Computed values

MeOH adsorbed on hydroxylated monoclinic ZrO2(-111), with 4.5 bridging OH per nm², molecularly adsorbed at 0.75 per nm²
functional: r2SCAN+rVV10
remark: a bond of the surface opens
distortion energy of the surface on adsorption: 0.71 eV
deformation energy of the adsorbate: 0.22 eV
interaction energy of the deformed adsorbate and surface: -2.28 eV
E_ads,nl (nonlocal dispersion part of the adsorption energy): -0.20 eV
change in zero-point vibrational energy on adsorption: 0.04 eV
highest harmonic wavenumber of the adsorbate: 3090 1/cm

monoclinic (P21/c) Hf0.25Zr0.75O2 with Sc on 6.25% of the cation sites and compensating vacancies on 1.56% of the O sites, stress-free, one quasi-random Zr23Hf7Sc2O63 cell
functional: r2SCAN+rVV10
effective CN of O: 3.4
mean bond length of oxygen atoms: 2.136 Å

reaction Al(CH3CH(CH2)CH3)3* + Ni(tmeda)Cl2* → Al(CH3CH(CH2)CH3)3Cl* + Ni(tmeda)Cl* on Al/Ni-terminated NiAl(110), tmeda: tetramethylethylenediamine
functional: r2SCAN+rVV10//rev-vdW-DF2
remark: the same calculation in rev-vdW-DF2 missed its lab check; only an estimate, as no saddle converged
activation energy relative to the separately adsorbed reactants: 0.61 eV

aqueous conversion of [Cr(C2H8N2)(H2O)4]³⁺ (octahedral, quartet, ligand bound by 2 amine N) to [Cr(C2H9N2)(OH)(H2O)4]³⁺ (octahedral, quartet, ligand bound by 1 amine N, protonated at amine N), balanced by liquid water; ligand, in any protonation state: ethylenediamine
functional: LC-ωPBE-D3(BJ)/SMD//B3LYP-D4 with no outer waters
remark: not checked against measurements
ΔG° at 25 °C: 9.1 kJ/mol

2×1-reconstructed (100) face of silicon with one hydrogen atom chemisorbed on every dimer atom, gain peak (mostly the antisymmetric C-H stretch of CH3 bonded to N; the higher in wavenumber of 2 such) in the infrared difference spectrum (after less before, reacting groups only, field normal to the surface, 20 cm-1 line width) of the step Si-H* + HfCp(NMe2)3 → Si-Hf(C5H5)(NMe2)2* + HNMe2, 1.2 nm² supercell
functional: r2SCAN+rVV10
remark: the product may have lower forms
harmonic frequency ω: 3081 1/cm

fifth intermediate in the aqueous cleavage of the Si-N bond of Si(NHSiH3)2(NH2)-NH2 (a cluster model of silicon nitride) by water (helped by H3PO4), 3 further explicit waters, etchant at 1 mol/L, associative path; at this point: adduct
functional: B3LYP-D4/C-PCM
interatomic distance r(Si-N) for the bond to the departing group: 1.964 Å
silicon–oxygen distance in the new bond: 1.661 Å
angle between the newly formed bond and the leaving-group bond: 91 °

(10-16) TB in WC-type TaN
functional: DFT (PBEsol)
remark: not checked against measurements
grain-boundary energy, γ_GB: 2.688 J/m^2

free-standing (0001) film of 9 cation layers cut from layered hexagonal (P63/mmc) AlN, hkl relative to a 3.3 Å × 3.3 Å × 4.1 Å cell, unpassivated
functional: r2SCAN+rVV10
remark: this method missed its lab check
cation layer 1–2 spacing change vs. bulk (layer 1 at surface, avg. of both sides): -2.9 %
cation layer 2–3 spacing change vs. bulk (layer 1 at surface, avg. of both sides): 0.6 %
cation layer 3–4 spacing change vs. bulk (layer 1 at surface, avg. of both sides): -0.1 %
cation layer 4–5 spacing change vs. bulk (layer 1 at surface, avg. of both sides): 0.0 %

zinc-blende indium arsenide, Cu interstitial, q = +1, n_def = 1 × 10²⁰ cm⁻³, no scattering by free carriers
functional: PBEsol (partly with r2SCAN force constants) + T-matrix and Boltzmann transport
remark: the same calculation in r2SCAN missed its lab check on dopants that give free carriers; the defect's scattering is probably a little low; the host's gap nearly or wholly closes in this functional
thermal conductivity (lattice part, 200 K): 19.2 W m-1 K-1
thermal conductivity (lattice part, 400 K): 9.93 W m-1 K-1
thermal conductivity (lattice part, 600 K): 6.53 W m-1 K-1

Lu-substituted wurtzite Al0.83Sc0.17N (8.33% cation-site substitution), fully relaxed, single Al36Sc8Lu4N48 SQS
functional: r2SCAN+rVV10
mean Z* of N normal to the c axis: -2.69 e
Z*_33(N), mean, with axis 3 along c: -2.86 e

the gas-phase reaction ZrF4(C2H4) → ZrF4 + C2H4
functional: a collision-limit estimate on CCSD(T)//PBE0-D3(BJ)
remark: not checked against measurements
log10 of an upper bound on the high-pressure rate constant in s⁻¹ at 200 °C: 12.8

planar-constrained hexagonal h-AlN with 8.33% of the cations replaced by In, wz (0001) in-plane lattice, ε_∥ = +3%, 1 SQS, Al44In4N48
functional: DFT (r2SCAN)
remark: not checked against measurements
cell parameter a: 3.236 Å
unit-cell edge c: 4.370 Å

reaction cyclo[C(CH3)(O)CHCHCHCH]* → (MeCp)* + O* on Ir(111)
functional: rev-vdW-DF2
TS C···O distance (bond cleavage): 1.96 Å
absolute value of the transition-state imaginary frequency, frozen slab: 316 1/cm
net adsorbate charge at the transition state from Bader analysis: -0.67 e
zero-point energy contribution to the forward activation barrier: -0.05 eV

Al interstitial in a-ZnSnO3, in charge state +3, mean value across supercells
functional: DFT (r2SCAN)
remark: a learned potential made the glass
Bader charge of Al at the migration saddle point: 2.57 e
N↑ − N↓ at the saddle point of migration: 0 Bohr magnetons
distance from Al to its nearest atom at the transition state of migration: 1.79 Å
deformation energy of the glass at the diffusion transition state: 6.46 eV

Mo(cyclo[CCHCHCHCHCH])(ads) on molybdenum (321)
functional: r2SCAN+rVV10//rev-vdW-DF2
remark: the same calculation in rev-vdW-DF2 missed its lab check
reaction energy of formation from solid molybdenum, gaseous CH4 and gaseous H2: 5.32 eV

breaking of the Si-N bond by F⁻(aq) in silicon nitride modeled as the cluster Si(OH)3-NHSiH3, 1 further explicit water, etchant at 1 mol/L, associative path
functional: DLPNO-CCSD(T)/CBS//B3LYP-D4 plus ωB97M-V/SMD solvation
remark: this method missed its lab check; the change with temperature is unreliable; with so few waters the separated reactants lie too high, so the etchant seems too reactive; ωB97M-V's Si-N barriers are far below those from measured etch rates
per-bond log10 TST rate (rate in s⁻¹) for 1 M etchant at T = 80 °C: 5.4